{"compound": "LiTaTe2", "space_group": "P63/mmc", "method": "WC", "remark": "without LO-TO splitting", "highest-frequency Γ mode without LO–TO splitting [1/cm]": 360}
{"compound": "Ta2PtAl3", "space_group": "R-3m, no. 166", "method": "EAM (force field)", "remark": "doubtful: it relaxed to a cell whose proportions differ from the given one's by over 8%; without LO-TO splitting", "highest-frequency Γ mode without LO–TO splitting [1/cm]": 432}
{"compound": "Ta4Co3", "space_group": "P6/mmm, no. 191", "method": "EAM (force field)", "remark": "without LO-TO splitting", "highest-frequency Γ mode without LO–TO splitting [1/cm]": 345}
{"compound": "Y3Si2C2", "space_group": "I4/mmm", "method": "DFT (PBEsol)", "remark": "without LO-TO splitting", "highest-frequency Γ mode without LO–TO splitting [1/cm]": 801}
{"compound": "Sr2Pd2Ag", "space_group": "C2/c", "method": "HSE06 hybrid DFT", "remark": "without LO-TO splitting", "highest-frequency Γ mode without LO–TO splitting [1/cm]": 155}
{"compound": "LuSF", "space_group": "R-3m, no. 166", "system": "shear strain of +3.38% between the [0001] and [11-20] directions", "method": "r2SCAN meta-GGA", "remark": "without LO-TO splitting", "highest-frequency Γ mode without LO–TO splitting [1/cm]": 476}
{"compound": "InCuO", "space_group": "P21/m", "method": "SevenNet-0 (machine-learned potential)", "remark": "doubtful: it relaxed to a cell whose proportions differ from the given one's by over 8%; without LO-TO splitting", "highest-frequency Γ mode without LO–TO splitting [1/cm]": 634}
{"compound": "C10H18Br2N4S2Sn", "space_group": "P-1, no. 2", "system": "external pressure of 1.5 GPa", "method": "PET-OMAD-S+D3(BJ) (machine-learned potential)", "remark": "without LO-TO splitting", "highest-frequency Γ mode without LO–TO splitting [1/cm]": 3201}
{"compound": "Ni2AgAl4", "space_group": "R-3m, no. 166", "method": "MACE-MPA-0 (machine-learned potential)", "remark": "without LO-TO splitting", "highest-frequency Γ mode without LO–TO splitting [1/cm]": 310}
{"compound": "Be3Zn3Se4Te2", "space_group": "P3m1", "method": "SevenNet-0 (machine-learned potential)", "remark": "without LO-TO splitting", "highest-frequency Γ mode without LO–TO splitting [1/cm]": 510}
{"compound": "Pt2ZnGe2", "space_group": "P-3m1, no. 164", "method": "r2SCAN meta-GGA", "remark": "without LO-TO splitting", "highest-frequency Γ mode without LO–TO splitting [1/cm]": 207}
{"compound": "ordered Hg0.5Mg0.5Se", "space_group": "R3m, no. 160", "method": "r2SCAN meta-GGA", "remark": "without LO-TO splitting", "highest-frequency Γ mode without LO–TO splitting [1/cm]": 271}
{"compound": "Sc5SeO4", "space_group": "R-3m", "method": "MACE-MPA-0 (machine-learned potential)", "remark": "without LO-TO splitting", "highest-frequency Γ mode without LO–TO splitting [1/cm]": 359}
{"compound": "SrMgAl4", "space_group": "F-43m", "method": "r2SCAN meta-GGA", "remark": "without LO-TO splitting", "highest-frequency Γ mode without LO–TO splitting [1/cm]": 339}
{"compound": "SrMg2La", "space_group": "Fm-3m, no. 225", "method": "SOGGA", "remark": "without LO-TO splitting", "highest-frequency Γ mode without LO–TO splitting [1/cm]": 194}
{"compound": "MgIr2CoC", "space_group": "P4/mmm", "method": "SevenNet-l3i5 (machine-learned potential)", "remark": "without LO-TO splitting", "highest-frequency Γ mode without LO–TO splitting [1/cm]": 440}